Crystal & Space group & Case & Method & Remark & Result \\
\hline
H2O2 adsorbed on Cl-precovered Mo(110) with 8.9 Cl atoms per nm² & - & A = 1.12 nm² & RPBE//rev-vdW-DF2 & the same calculation in rev-vdW-DF2 missed its lab check on clean surfaces; an adsorbed state may be short-lived; only a state on top of the layer, and a chemisorbed one may have been missed & adsorption energy (negative if bound) 0.13 eV \\
Cl:Si0.5Ge0.5(100)-(2×1) with both atoms of every dimer singly Cl-terminated & - & surface Si atom (bonded to 2 Si and Ge, and to O of the adsorbate; 3.4 Å below the adsorbate-free surface's top heavy atom) beside reacted O2 (split into 2 × O (on Si)), adsorbed at an areal density of 0.82/nm² & PBEsol ΔSCF on r2SCAN+rVV10 geometries & one random arrangement of the alloy; other products may be lower & core-level Si 2p3/2 binding energy (from the vacuum level of the adsorbate-free surface, calibrated to one measured line) 105.98 eV; core-level Si 2p3/2 binding-energy shift (relative to the substrate's own line) 0.61 eV \\
amorphous indium zinc oxide with an atomic In:Zn ratio of 2:1 & - & O atom (bonded to 3 In; 3.61 Å from the defect) at interstitial H (charge +1; as a hydroxyl; nearest metals Zn at 2.3 Å, In at 2.6 Å, In at 2.7 Å, In at 2.8 Å and In at 3.0 Å) & HSE06 on r2SCAN geometries & such values missed their lab check; a learned potential made the glass & quadrupole coupling C_Q of ¹⁷O 4.91 MHz \\
h-BN monolayer (free-standing) with a divacancy, plus one He atom & - & translocation transition state & r2SCAN+rVV10 & - & harmonic wavenumber of the guest with the sheet held still (highest mode) 638 cm-1; harmonic wavenumber of the guest with the sheet held still (2nd highest mode) 569 cm-1; imaginary wavenumber along the path with the sheet held still 275 cm-1 \\
Ta2AlC & P63/mmc & Sc on Ta's site & DFT-r2SCAN & not checked against measurements & solution energy (against bulk Sc and bulk Ta) -0.52 eV \\
normal In–O bond near the Al2O3/In0.5Ga0.5As interface on the cation-terminated (001) face & - & 0.5 Å into the amorphous Al2O3 from interface 1, the upper cation-terminated (001) face of In0.5Ga0.5As against Al2O3, total charge 0, reaction: In-O + H2O → In-OH + H-O & r2SCAN + transition-state theory with a kT/h prefactor & one path at one site in one model; not checked against measurements & log10 of the zero-point-corrected forward rate per second (at 125 °C) 7.0; log10 of the zero-point-corrected forward rate per second (at 400 °C) 9.7 \\
amorphous indium zinc oxide with an atomic In:Zn ratio of 5:1 & - & Zn atom (bonded to 5 O; 2.13 Å from the defect) at an O vacancy (charge +2; the missing O was bonded to 3 In and 1 Zn; nearest metals Zn at 2.1 Å, In at 2.4 Å, In at 2.5 Å, In at 2.6 Å and In at 3.1 Å) & DFT-r2SCAN & not checked against measurements; a learned potential made the glass; without the cell's charged background, about 0.2 eV higher per unit of positive charge; with the core hole its sign may differ & initial-state Zn 1s binding-energy shift (relative to its element's mean in the defect-free film) 0.03 eV; initial-state Zn 1s binding-energy shift (relative to the same atom without the defect) 0.00 eV \\
bare Cu2O(111) & - & Cl atom (in Cl2HSi; bonded to Si) of reacted SiHCl3 (split into Cl2HSi (on Cu and O) and Cl (on Cu)), coverage 0.81 per nm² & r2SCAN on r2SCAN+rVV10 geometries & another termination may be more stable; the surface is metastable, as it has a lower form; includes a rearrangement of the slab; other products may be lower & Bader charge of Cl (ground state) -0.73 e \\
a-InGaZnO (In:Ga:Zn = 1:3:2) & - & O atom (bonded to 1 In and 2 Ga at 1.79 to 2.22 Å), defect-free, melt-quenched sample 8 & r2SCAN with semicore states & such values missed their lab check; a learned potential made the glass & quadrupole coupling C_Q of ¹⁷O 5.39 MHz \\
attack by H2O2, with retention of its O–O bond, that ruptures the Zr–O bond of a Zr(OH)2F-OZr(OH)3 cluster representing ZrO2 in aqueous medium & - & 3 extra explicit H2O, [etchant] = 1 M, incoming ligand coordinates to the metal first & ωB97M-V/SMD//B3LYP-D4 & this method missed its lab check; includes the metal's uptake of water; the metal may hold too few waters; forms with a further bridge, which can be much lower, were left out & Gibbs energy of the fourth transition state relative to the separated reactants (2 H transfers, 25 °C) -57.9 kJ/mol; Gibbs energy of the fourth intermediate relative to the separated reactants (with the bond whole and a new group other than water on the metal, 25 °C) -115.3 kJ/mol; Gibbs energy of the fifth transition state relative to the separated reactants (Zr-O breaks, 25 °C) -58.1 kJ/mol; Gibbs energy of the product complex relative to the separated reactants (25 °C) -80.1 kJ/mol \\
α-cristobalite SiO2(101) with 4.9 single silanols per nm² & - & band of the symmetric Hf-O stretch of O bonded to two Hf (mixed with the symmetric Hf-O stretch of OH bonded to two Hf; one mode per cell) at the reacting site after the step Hf-O-H* + HfCl4 → Hf-O-HfCl3* + HCl (earlier: HfCl4 binds at O-H and loses Cl as HCl, then H2O replaces the grafted group's Cl with OH, releasing HCl (three times)), 1.6 nm² cell & DFT-PBEsol & the product may have lower forms & mean length of the stretching bonds 1.954 Å \\
the second transition state in the aqueous oxidation of the Ge-Ge bond of Ge(GeH3)(OH)F-GeH3 (a cluster model of germanium) by peracetic acid & - & 3 further explicit waters, etchant at 1 mol/L, multistep oxidation; at this point: Ge-O forms, Ge-Ge breaks, O-O breaks and H transfer & ωB97M-V/SMD//B3LYP-D4 & probably too high, as this functional overestimates saddles with a long O-O bond & Ge-Ge Wiberg bond order (bond to the leaving group) 0.67; intrinsic atomic orbital charge on the central Ge 1.05 e; intrinsic atomic orbital charge on the leaving Ge 0.33 e \\